With r²SCAN, we obtain for the (110) surface of Ir2Rh in I4/mmm (9.5 Å film) an electronic DOS in a window of about ±0.2 eV centered on the Fermi energy of 1.176 states/eV per atom.
With r²SCAN, we obtain for a (001)-oriented Ag4Pt7 surface in C2/m, No. 12 (6.7 Å slab) an electronic DOS in a window of about ±0.2 eV centered on the Fermi energy of 0.987 states/eV per atom.
With GGA-PBEsol, we obtain for a (10-10)-oriented PtRu4 surface in P6_3/mmc, No. 194 (4.7 Å slab) an electronic DOS in a window of about ±0.2 eV centered on the Fermi energy of 1.311 states/eV per atom.
Calculations on the (100) surface of YRhAu2 in I4/mmm (6.0 Å film) with LDA yield an electronic DOS in a window of about ±0.2 eV centered on the Fermi energy of 0.730 states/eV per atom.
With HISS, we obtain for a (101)-oriented B11 AgTi surface (10.8 Å slab) (remark: doubtful) an electronic DOS in a window of about ±0.2 eV centered on the Fermi energy of 0.452 states/eV per atom.
With HSE12s, we obtain for a thin film exposing the (11-20) face of HfYP2 (~8 Å thick, indexed on the ordered crystal's axes) an electronic DOS in a window of about ±0.2 eV centered on the Fermi energy of 0.337 states/eV per atom.
Calculations on a (11-20)-oriented NiPt2Co surface in R-3m, No. 166 (6.7 Å slab) with r²SCAN yield an electronic DOS in a window of about ±0.2 eV centered on the Fermi energy of 0.798 states/eV per atom, a degree of spin polarisation around E_F of -51.79 % and a largest on-site spin moment of 2.206 μB.
With r²SCAN, we obtain for the (001) surface of LaScIn in P4/nmm (7.8 Å film) (remark: doubtful) an electronic DOS in a window of about ±0.2 eV centered on the Fermi energy of 1.254 states/eV per atom.
With GGA-PBEsol, we obtain for InB4Sb5 in Imm2, No. 44 an electronic DOS in a window of about ±0.2 eV centered on the Fermi energy of 0.138 states/eV per atom.
Calculations on a thin film exposing the (100) face of Pd2La2Ge (film thickness ~11 Å, plane indexed on the ordered lattice, Y replacing the outermost La atoms) with SOGGA yield an electronic DOS in a window of about ±0.2 eV centered on the Fermi energy of 0.581 states/eV per atom.
Calculations on a (010)-oriented SnNi2Y2 surface in Immm, No. 71 (5.6 Å slab) with HSE12 yield an electronic DOS in a window of about ±0.2 eV centered on the Fermi energy of 0.311 states/eV per atom.
Calculations on the (11-20) surface of CuGePSe in R3m (17.3 Å film) with r²SCAN yield an electronic DOS in a window of about ±0.2 eV centered on the Fermi energy of 0.137 states/eV per atom.
With BLYP, we obtain for a (10-10)-oriented NiMnSe2 surface in P-3m1, No. 164 (6.3 Å slab) (remark: doubtful) an electronic DOS in a window of about ±0.2 eV centered on the Fermi energy of 0.556 states/eV per atom, a degree of spin polarisation around E_F of 40.14 % and a largest on-site spin moment of 4.074 μB.
Calculations on a (001)-oriented Mo2Nb surface in I4/mmm, No. 139 (4.8 Å slab) with GGA-PBEsol yield an electronic DOS in a window of about ±0.2 eV centered on the Fermi energy of 2.050 states/eV per atom.
Calculations on a (010)-oriented RuTi3Zr2N6 surface in C2/m, No. 12 (9.2 Å slab) with HSE06 yield an electronic DOS in a window of about ±0.2 eV centered on the Fermi energy of 0.312 states/eV per atom.
With r²SCAN, we obtain for Zn3Cu2Sc2 in C2/m, No. 12 an electronic DOS in a window of about ±0.2 eV centered on the Fermi energy of 0.539 states/eV per atom.
With r²SCAN, we obtain for a (101)-oriented ordered Ta0.1Nb0.9 surface in P4/mmm, No. 123 (9.6 Å slab) an electronic DOS in a window of about ±0.2 eV centered on the Fermi energy of 1.062 states/eV per atom.
With optPBE-vdW, we obtain for a (010)-oriented RhSc3 surface in Pnma, No. 62 (12.6 Å slab) an electronic DOS in a window of about ±0.2 eV centered on the Fermi energy of 1.347 states/eV per atom.
Calculations on a (311)-oriented L12 Pt3Cr surface in Pm-3m, No. 221 (4.7 Å slab) with GGA-PBEsol yield an electronic DOS in a window of about ±0.2 eV centered on the Fermi energy of 1.149 states/eV per atom and a degree of spin polarisation around E_F of 49.51 %.
With HSE06, we obtain for a (110)-oriented Al4AgNi3 surface in P4/mmm, No. 123 (6.1 Å slab) (remark: doubtful) an electronic DOS in a window of about ±0.2 eV centered on the Fermi energy of 0.332 states/eV per atom.
With HSE03, we obtain for a thin film exposing the (110) face of NiPt2Y3 (parent-cubic {110} orientation, thickness of about 12 Å, with replacement of the outermost platinum by gold) (remark: doubtful) an electronic DOS in a window of about ±0.2 eV centered on the Fermi energy of 0.500 states/eV per atom.
Calculations on a (100)-oriented AlCu5Ni2Pt2 surface in C2, No. 5 (8.4 Å slab) with HISS yield an electronic DOS in a window of about ±0.2 eV centered on the Fermi energy of 0.306 states/eV per atom.
With GGA-PBEsol, we obtain for a (001)-oriented Ir2La5 surface in C2/c, No. 15 (3.6 Å slab) an electronic DOS in a window of about ±0.2 eV centered on the Fermi energy of 1.367 states/eV per atom.
With GGA-PBEsol, we obtain for SnPd2Sc2 in R-3m, No. 166 an electronic DOS in a window of about ±0.2 eV centered on the Fermi energy of 0.230 states/eV per atom, a Voigt–Reuss–Hill shear modulus of 39.26 GPa, a Hill-averaged Young's modulus of 105.5 GPa, an elastic stiffness constant C11 of 194.3 GPa, an elastic stiffness constant C12 of 82.64 GPa and an elastic stiffness constant C13 of 66.31 GPa.